RbSbO3 (Pn-3) by r2SCAN+rVV10 => E_f -1.8 eV/atom
ZrTe3O8 (Ia-3) by HSEsol => E_f -1.7 eV/atom
Ba2GaSbO6 (Fm-3m) by DFT (r2SCAN) => E_f -2.4 eV/atom
ThGeO4 (P21/c) by hybrid DFT (HSE06) => E_f -2.8 eV/atom
Ba4Cu3O6(O2) (Cmcm) by r2SCAN+U+rVV10 => E_f -2.0 eV/atom
Zn2Sn3Ta2O13 (P-1) by DFT (r2SCAN) => E_f -2.2 eV/atom
Ag3CuS3 (P21/m) by DFT (r2SCAN) => E_f 0.0 eV/atom
BiAs3O6 (P4_332) by DFT (PBEsol) => E_f -1.2 eV/atom
Sr2As7I (P21/m) by DFT (r2SCAN) => E_f -0.7 eV/atom
α-NbO2 by DFT (r2SCAN) => E_f -2.8 eV/atom [measured: formation enthalpy = -795 kJ/mol, or -2.747 eV/atom (298 K)]
Sr13Nd3Al8Ta8O48 (F-43m) by DFT (r2SCAN) => E_f -3.3 eV/atom
CuHg2BS4 (I-4) by DFT (r2SCAN) => E_f -0.3 eV/atom
AlVO4 (Cmcm) by hybrid DFT (HSE06) => E_f -2.7 eV/atom
Tl2AgAlF6 (Fm-3m) by hybrid DFT (HSE06) => E_f -2.5 eV/atom
BeWN2 (P6_3mc) by hybrid DFT (HSE06) => E_f -0.8 eV/atom
K3Bi3Se4S2 (P-3m1) by DFT (r2SCAN) => E_f -0.9 eV/atom
Li4In6Se11 (C2) by r2SCAN+rVV10 => E_f -0.9 eV/atom
CsCuTeS7 (P2_1) by r2SCAN+rVV10 => E_f -0.3 eV/atom
Nb6HgAl (P4/nmm) by DFT (r2SCAN) => E_f 0.0 eV/atom
HgPb3 (Pm-3m) by DFT (r2SCAN) => E_f 0.0 eV/atom
GeSbSe2Br (R-3m) by r2SCAN+rVV10 => E_f -0.3 eV/atom
NaCuHfSe3 (Pnma) by DFT (r2SCAN) => E_f -1.2 eV/atom
NdCu3Ni4O12 (R-3) by DFT (r2SCAN) => E_f -1.2 eV/atom
Y2MoO6 (P2/c) by r2SCAN+U => E_f -3.2 eV/atom
CoIr (R-3m) by DFT (r2SCAN) => E_f 0.1 eV/atom
Zn2ScTe4 (P-3m1) by r2SCAN+rVV10 => E_f -0.7 eV/atom
Co2AlGe (Fm-3m) by DFT (r2SCAN) => E_f -0.3 eV/atom
SrThW4Si4C2 (P4/mmm) by DFT (r2SCAN) => E_f -0.3 eV/atom
alpha-ThSi2-type LaSi2 (I41/amd) by DFT (r2SCAN) => E_f -0.7 eV/atom [measured: formation enthalpy = -183 kJ/mol, or -0.633 eV/atom (298 K)]
YIrZn (Pnma) by DFT (r2SCAN) => E_f -0.8 eV/atom
Rb7Al6Si6 (Fmmm) by DFT (PBEsol) => E_f 0.0 eV/atom
ordered Sn0.0625Ge0.5625Si0.375 (F-43m) by DFT (r2SCAN) => E_f 0.0 eV/atom